CsRbPb₂I₆ (Pmn2₁, No. 31) by r2SCANh+SOC (remark: doubtful: it includes the strain energy of another functional's geometry) => E_mix (ref. CsPbI₃ and RbPbI₃, both Pnma) -0.324 meV/atom